We ran DFT-r2SCAN on an O vacancy holding one H in amorphous InGaZnO4 (charge +1, with H bonded to Ga at 1.63 Å, Zn at 1.84 Å, and 2.60 Å from the nearest O) (remark: a learned potential made the glass; this method's wavenumbers just missed their lab check) and found that its maximum harmonic vibrational wavenumber of H is 1618 cm^-1 and its Bader charge of H is -0.47 e.